DFT results

We ran r²SCAN+rVV10 on Cu3SbS3 (P212121) and found that its shear modulus is 18 GPa and its Young's modulus is 48 GPa. We ran r²SCAN on the hafnium manganese cobalt boride Hf2MnCo5B2 (P4/mbm) and found that its shear modulus is 134 GPa and its Young's modulus is 333 GPa. We ran r²SCAN on intermetallic Ba4Zn3Ga5 (P-6m2) and found that its shear modulus is 20 GPa. When Mn4Sb2O9 (P-3c1) is calculated with r²SCAN, the shear modulus is 56 GPa and the Young's modulus is 150 GPa. When Mn2FeCr3O8 (R-3m) is calculated with r²SCAN+U, the shear modulus is 65 GPa and the Young's modulus is 173 GPa. When the tin antimonide SnSb3 (R-3m) is calculated with r²SCAN, the shear modulus is 18 GPa and the Young's modulus is 46 GPa. We ran r²SCAN+rVV10 on the silver cadmium indium selenide AgCd2InSe4 (Pmn21) and found that its shear modulus is 13 GPa and its Young's modulus is 36 GPa. When intermetallic Pd2Ga3 (P-3m1) (nonmagnetic calculation) is calculated with r²SCAN, the shear modulus is 44 GPa and the Young's modulus is 118 GPa. We ran r²SCAN+rVV10 on zircon-type cerium(IV) silicate and found that its shear modulus is 62 GPa and its Young's modulus is 167 GPa. We ran r²SCAN+U on CuTi2O10P2 (P21/c) and found that its shear modulus is 45 GPa and its Young's modulus is 120 GPa. We ran r²SCAN on the yttrium molybdenum nitride YMoN3 (C2/c) and found that its shear modulus is 43 GPa and its Young's modulus is 105 GPa. We ran r²SCAN on the copper palladium fluoride CuPdF4 (C2/m) and found that its shear modulus is 23 GPa and its Young's modulus is 64 GPa. When intermetallic Fe5Sn (P-3m1) is calculated with r²SCAN+rVV10, the shear modulus is 58 GPa and the Young's modulus is 155 GPa. When Th3C2O (Immm) is calculated with r²SCAN, the shear modulus is 84 GPa and the Young's modulus is 214 GPa. We ran r²SCAN+rVV10 on zirconium tungstate (C2/c) and found that its shear modulus is 50 GPa and its Young's modulus is 130 GPa. When the rhenium aluminum germanide ReAlGe (I4mm) is calculated with r²SCAN+rVV10, the shear modulus is 168 GPa and the Young's modulus is 398 GPa. We ran r²SCAN on the cadmium zinc telluride Cd2ZnTe3 (Cc) and found that its shear modulus is 17 GPa and its Young's modulus is 45 GPa. We ran r²SCAN on the lutetium tungsten oxide Lu2WO6 (P212121) and found that its shear modulus is 72 GPa and its Young's modulus is 188 GPa. We ran r²SCAN on Ga2Cu2TeSe3 (C2) and found that its shear modulus is 31 GPa and its Young's modulus is 80 GPa. We ran r²SCAN on Cu3AsSe2S2 (C2) and found that its shear modulus is 30 GPa and its Young's modulus is 80 GPa. We ran r²SCAN+rVV10 on SrSeHI (P63mc) and found that its shear modulus is 5 GPa and its Young's modulus is 13 GPa. We ran r²SCAN on intermetallic ScAgSn2 (P4/mmm) and found that its shear modulus is 20 GPa and its Young's modulus is 55 GPa. We ran r²SCAN on the dysprosium tungsten boride DyWB4 (Pbam) and found that its shear modulus is 208 GPa and its Young's modulus is 481 GPa. When the palladium germanide Pd3Ge4 (R-3m) is calculated with r²SCAN+rVV10, the shear modulus is 31 GPa and the Young's modulus is 86 GPa. We ran r²SCAN on intermetallic Tb3Ni6Ga2 (Im-3m) and found that its shear modulus is 55 GPa and its Young's modulus is 142 GPa. We ran r²SCAN+U on the nickel tantalum oxide Ni4Ta2O9 (P-3c1) and found that its shear modulus is 77 GPa and its Young's modulus is 204 GPa. When intermetallic Ag3Al4 (R-3m) is calculated with LDA, the shear modulus is 42 GPa and the Young's modulus is 112 GPa. We ran r²SCAN+rVV10 on the cesium rhenium sulfide Cs4Re6S13 (C2/c) and found that its shear modulus is 13 GPa and its Young's modulus is 36 GPa. We ran r²SCAN+rVV10 on LaY3S6 (R-3) and found that its shear modulus is 22 GPa and its Young's modulus is 60 GPa. We ran r²SCAN on B2 YAu (Pm-3m) and found that its shear modulus is 35 GPa and its Young's modulus is 93 GPa. When the platinum zinc boride Pt3ZnB (R-3m) is calculated with r²SCAN, the shear modulus is 67 GPa and the Young's modulus is 178 GPa. When the scandium telluride Sc2Te (Pnma) is calculated with r²SCAN, the shear modulus is 42 GPa and the Young's modulus is 106 GPa.